Within HSE06, tetragonal Ni2SrSi2 (I4/mmm, No. 139) ((001) biaxial strain, ε = -1.2%) is found to have a calculated band gap of 0.00 eV.

tetragonal Mg3BN3 (P4/mmm, No. 123) ((001) biaxial strain, ε = -1.6%) was studied in PBEsol, where its calculated band gap equals 0.34 eV.

tetragonal Cu6NiPt (P4/mmm, No. 123) was studied in HSE06, where its calculated band gap equals 0.00 eV.

Within HSE06, monoclinic PbLi2Cl4 (C2/m, No. 12) is found to have a calculated band gap of 4.57 eV.

Within MS0, tetragonal OsK2O2Cl4 (I4/mmm, No. 139) is found to have a calculated band gap of 2.06 eV.

VSTe (P3m1) was studied in rVV10+SOC, where its calculated band gap equals 0.00 eV.

Within GW (G0W0@PBE), β-cristobalite SiO2 (I-42d, No. 122) ((110) biaxial strain, ε = +4.5%) is found to have a calculated band gap of 8.50 eV. When unstrained SiO2 (quartz, P3121) is measured, the band gap is 9.0 eV (approximate).

cubic RhIrHf2 (Fm-3m, No. 225) (at the lattice parameters of Y2IrRh) was studied in HSEsol+SOC, where its calculated band gap equals 0.00 eV.